First-principles data

According to r²SCAN-D4//ωB97X-D3(BJ), the gas-phase dissociative ionization e⁻ + Sb(OEt)2 → Sb(OEt) + OEt⁺ (rearranged) + 2 e⁻ (remark: not checked against measurements) has a thermochemical threshold energy at 0 K of 9.12 eV.
According to CCSD(T)//ωB97X-D3(BJ), the gas-phase EI fragmentation pathway AsCl₂(NCO) + e⁻ → [AsCl₂]⁺ + NCO + 2e⁻ (remark: not checked against measurements) has a thermochemical threshold energy at 0 K of 11.90 eV.
According to PBE0-D3(BJ)//ωB97X-D3(BJ), dissociative ionisation of gas-phase C₂N₂ by electron impact, giving CN⁺, neutral CN and 2 outgoing electrons (parent molecule: cyanogen) has a thermochemical threshold energy at 0 K of 20.15 eV.
At the r²SCAN-D4//ωB97X-D3(BJ) level, Cl⁻ formation from gaseous CuCl(N₂) by electron-induced ion-pair dissociation, leaving Cu(N₂)⁺ (remark: not checked against measurements) shows a thermochemical threshold energy at 0 K of 8.56 eV.
According to PBE0-D3(BJ)//ωB97X-D3(BJ), the gas-phase dissociative ionization e⁻ + HfOI → HfO⁺ + I + 2 e⁻ (remark: not checked against measurements) has a thermochemical threshold energy at 0 K of 10.72 eV.
At the ωB97M-V//ωB97X-D3(BJ) level, the EI fragmentation FeI + e⁻ → I⁺ + Fe + 2e⁻ in the gas phase (remark: not checked against measurements; includes a large, rough spin-orbit shift; a ground state's spin is unsure) shows a thermochemical threshold energy at 0 K of 12.26 eV.
At the PBE0-D3(BJ)//ωB97X-D3(BJ) level, dissociative electron attachment to gas-phase MgH(NH₂) producing MgH⁻ and NH₂ (remark: not checked against measurements) shows a thermochemical threshold energy at 0 K of 2.62 eV.
According to PBE0-D3(BJ)//ωB97X-D3(BJ), the gas-phase ion-pair formation e⁻ + Nb(NEt2)2 → Nb(NEt2)⁻ + NEt2⁺ (rearranged) + e⁻ (remark: not checked against measurements) has a thermochemical threshold energy at 0 K of 8.36 eV.
At the r²SCAN-D4//ωB97X-D3(BJ) level, I⁻ formation from gaseous RhOI₂ by electron-induced ion-pair dissociation, leaving RhOI⁺ (remark: not checked against measurements; a ground state's spin is unsure) shows a thermochemical threshold energy at 0 K of 8.21 eV.
According to ωB97M-V//ωB97X-D3(BJ), the gas-phase dissociative ionization e⁻ + SiClBr3 → SiClBr2 + Br⁺ + 2 e⁻ (remark: not checked against measurements) has a thermochemical threshold energy at 0 K of 15.51 eV.
According to B2GP-PLYP-D3(BJ)//ωB97X-D3(BJ), dissociative electron attachment to gas-phase GeCl(NH₂) producing GeCl⁻ and NH₂ (remark: not checked against measurements) has a thermochemical threshold energy at 0 K of 2.52 eV.
According to ωB97M-V//ωB97X-D3(BJ), the gas-phase dissociative ionization e⁻ + ZnMe(NC4H8) → Zn(NC4H8) + CH3⁺ + 2 e⁻ (ligand: pyrrolidino) (remark: not checked against measurements) has a thermochemical threshold energy at 0 K of 13.00 eV.